At the strained cells' stresses (r2SCAN+rVV10) level, MgBe2Se3 (space group Cmc2_1) (temperature: 900, bands: hse06, carriers: electrons, doping: 19) shows a longitudinal modulus CL as entered in AMSET of 117 GPa. At the strained cells' stresses (r2SCAN) level, MgHgTe2 (space group I-42d) (temperature: 600, bands: hse06, carriers: electrons, doping: 19) shows a longitudinal modulus CL as entered in AMSET of 56 GPa. At the strained cells' stresses (r2SCAN+rVV10) level, BaPo (space group Fm-3m) shows a longitudinal modulus CL as entered in AMSET of 52 GPa. According to strained cells' stresses (r2SCAN+rVV10), Bi2CdO2Se2 (space group P-4m2) (temperature: 900, bands: hse06, carriers: electrons, doping: 19) has a longitudinal modulus CL as entered in AMSET of 113 GPa. According to strained cells' stresses (r2SCAN+rVV10), Cs4P2Se9 (space group C2/c) has a longitudinal modulus CL as entered in AMSET of 24 GPa. At the strained cells' stresses (r2SCAN+rVV10) level, SiBr2Cl (space group C2/m) shows a longitudinal modulus CL as entered in AMSET of 16 GPa. At the strained cells' stresses (r2SCAN+rVV10) level, ullmannite-type BiIrS (temperature: 600, carriers: electrons, doping: 19) shows a longitudinal modulus CL as entered in AMSET of 255 GPa. At the strained cells' stresses (r2SCAN) level, Al2MoO6 (space group P4_2/mnm) shows a longitudinal modulus CL as entered in AMSET of 415 GPa.